First-principles data

1. Cu(111) with one top-layer Cu atom replaced by N, N relaxes off the site: r2SCAN+rVV10 on rescaled rev-vdW-DF2 geometries (remark: the same calculation in rev-vdW-DF2 missed its lab check on pure metals) E_form(N_Cu) with respect to NH3(g) − 3/2 H2(g) and solid Cu 2.95 eV, seg. energy (ref. like site at depth 4.1 Å, negative favors this site) -0.74 eV
2. pair of neutral Hg atoms in vacuum, lowest electronic state found, the interaction energy over the bare nuclei's repulsion: scalar-relativistic r2SCAN (remark: not checked against measurements) screening function at an interatomic distance of 2.8 Å 1.75e-06, screening function at an interatomic distance of 3 Å -1.51e-06
3. the reaction SiH4* → SiH3* + H* on Si-terminated C54-TiSi2(111) precovered with 8.8 Br per nm², 1.36 nm² cell: optB88-vdW//rev-vdW-DF2 (remark: the same calculation in rev-vdW-DF2 missed its lab check on clean surfaces' barriers; the surface itself rearranges; the layer rearranges into a lower form than its reference; the layer has a lower arrangement that the search missed; the barrier may be too high, as the path starts above the reactants' lowest state; counts from the reactant's rearranged layer; the top may be too high, as its layer is in a higher form than the reactant's; the search may have missed a lower arrangement of the layer; may include a further rebuilding of the surface; the layer is metastable) forward barrier Ea,fwd, referenced to the adsorbed reactant 1.47 eV
4. (2×1)-reconstructed Si(100) surface with each dimer atom capped by one F, Mo atom (bonded to 2 O and 2 Cl) of intact adsorbed MoO2Cl2, coverage 0.85 per nm²: HSE06 ΔSCF on r2SCAN+rVV10 geometries (remark: its lab check passed, but had no case like this; its calibration, in a metal, may not carry over; a bond of the surface opens; less sure, as electrons probably drifted into a level that the hole pulls down; less sure for a transition metal in a compound) Mo 3d5/2 BE (vs. E_vac of the adsorbate-free surface, one-point calibration to experiment) 237.79 eV
5. amorphous In-Ga-Zn oxide (In:Ga:Zn = 4:1:1), In atom (with a share of the trapped electrons; neighbours O at 2.08, 2.15 and 2.16 Å; nearest metal Zn at 2.74 Å; 1.78 Å from the defect) at an O vacancy holding one H (charge -1; as H on metal; the missing O was bonded to 1 In and 2 Ga; nearest metals Zn at 1.7 Å, In at 1.8 Å, In at 2.3 Å, In at 2.4 Å and Ga at 3.5 Å): HSE06 on r2SCAN geometries (remark: such values missed their lab check, which had only other elements; a learned potential made the glass; metals trap two of the electrons, and in HSE06 such forms are almost never as stable as charge +1) C_Q (e²qQ/h) of ¹¹⁵In -323 MHz, asymmetry ηQ of the quadrupole coupling tensor 0.54
6. coherent Rh(111)/Ru(0001) interface doped with H, one solute atom per 0.75 nm², matched at 1:1 surface cells, rotated by 0°, Ru strained by -0.6% and -0.6%: RPBE (remark: the same calculation in r2SCAN missed its lab check; an idealized interface, with no sites tried inside the Ru; the conductor would break within itself first) ΔW_sep per solute atom (Rice-Wang), solute on the Ru fracture surface, negative for embrittlement -0.79 eV
7. the reaction H2O* + Cl* → HCl* + OH* on W(110): r2SCAN+rVV10//rev-vdW-DF2 (remark: the same calculation in rev-vdW-DF2 missed its lab check) ETS − EIS, with the reactants adsorbed separately as the initial state 1.66 eV
8. Si0.5Ge0.5(100)-(2×1), with one F on each dimer atom, etch step (*Ge)2GeF2 + HF(g) → (*Ge)GeF3 + *GeH (HF breaking the Ge-Ge back bond; once the site has reacted with 1 F2), 1.22 nm² cell: transition-state theory on r2SCAN+rVV10 (remark: this method missed its lab check on barriers; one random arrangement of the alloy) log10 of the rate per vacant site in s⁻¹ for barrier crossing from the gas phase, 1 Torr and 25 °C -17.9, log10 of the rate per vacant site in s⁻¹ for barrier crossing from the gas phase, 1 Torr and 250 °C -9.0, log10 of the rate per vacant site in s⁻¹ for barrier crossing from the gas phase, 1 Torr and 600 °C -4.1, log10 of the rate constant (s⁻¹) from the adsorbed state at 25 °C -16.8, log10 of the rate constant (s⁻¹) from the adsorbed state at 250 °C -4.1, log10 of the rate constant (s⁻¹) from the adsorbed state at 600 °C 2.6
9. N2H4* on Mo(111): rev-vdW-DF2 ΔZPVE on adsorption 0.05 eV, sum of net atomic Bader charges over the adsorbate -0.05 e, ΔΦ_ads at an area of 1.2 nm² per adsorbate -0.82 eV, highest unscaled harmonic adsorbate frequency ω_max 3304 cm^-1
10. AlN [P63mc], substitutional Si solute on the Al site at the (0001) growth fault (I1), charge +1: PBEsol on r2SCAN geometries (remark: not checked against measurements) dopant segregation energy at the site closest to the fault plane, taken from the side of the polar fault with the lower dopant energy, negative values meaning segregation is favored 0.066 eV, dopant segregation energy at the most favorable site near the fault, taken from the side of the polar fault with the lower dopant energy, negative values meaning segregation is favored 0.009 eV
11. clean Si-Co-Si trilayer-terminated CoSi2(111), C atom (in C6H18N3Si; bonded to 3 H and N; one of 6 alike) of reacted SiH(NMe2)3 (split into C6H18N3Si (on Co and Si) and H (on Co)), coverage 0.91 per nm²: RPBE ΔSCF on r2SCAN+rVV10 geometries (remark: not checked against measurements; other products may be lower) C 1s core-electron binding energy shift (ΔCEBE) from C attached to 3 H and one N in gaseous (Me2N)3SiH, with the substrate's pre-adsorption work function φ added -0.06 eV
12. amorphous TiO2 surface with an OH density of 4.1 nm⁻², bis(ethylcyclopentadienyl)ruthenium adsorbed on a full inhibitor layer of bis(dimethylamino)dimethylsilane (bound by SiMe2(NMe2)2 + H* → SiC4H12N* + C2H7N; 2.0 per nm²), 1.46 nm² cell: transition-state theory on r2SCAN+rVV10 (remark: not checked against measurements; one patch of a glass that a learned potential made; with estimated vibrations) activation energy of non-dissociative desorption at 250 °C (Arrhenius) 0.71 eV, log10(A_des / s⁻¹) for molecular desorption at 250 °C 18.2, lg(k_des/s⁻¹), molecular desorption, T = 150 °C 9.8, lg(k_des/s⁻¹), molecular desorption, T = 250 °C 11.4, lg(k_des/s⁻¹), molecular desorption, T = 350 °C 12.5